First-principles data

| compound | symmetry | method | mean Bader charge (Hg) [e] | mean Bader charge (Mn) [e] | mean Bader charge (Ta) [e] | mean Bader charge (Se) [e] |
|---|---|---|---|---|---|---|
| monoclinic Hg2MnSe6Ta2 | C2/m | r²SCAN+rVV10 | 0.08 | 1.16 | 1.90 | -0.85 |